First-principles data

Calculations on Ag5F8La (I-4m2, No. 119) with DFT (r2SCAN) yield a calculated largest energy gap near the Fermi level of 1.288 eV and a calculated highest occupied to lowest unoccupied eigenvalue gap of 1.288 eV.

With hybrid DFT (HSE06), we obtain for the (11-20) surface of RbScHgBr6 (P312) (10.6 Å film) a mean distance to the closest neighbouring atom of 2.658 Å, a film thickness measured between the outermost atomic centers of 10.64 Å and a minimum nearest-neighbour distance of 2.441 Å.